Simulation summary

tetragonal Pd$_3$MgLa$_2$Ge$_4$ in P$\bar{4}$m2, No. 115 by r2SCAN meta-GGA -> mean net atomic charge of La from Bader analysis 1.58 e, mean net atomic charge of Mg from Bader analysis 1.55 e, mean net atomic charge of Pd from Bader analysis -0.87 e, mean net atomic charge of Ge from Bader analysis -0.52 e